| Compound | Symmetry | System | Method | Mean relative phonon linewidth at 300 K (BTE, machine-learning potential) [%] |
|---|---|---|---|---|
| Cs4Si4Te3S7 | #198 | temperature: 300 | Boltzmann equation in PET-MAD, on a structure that the potential relaxed and DFT didn't | 8.74 |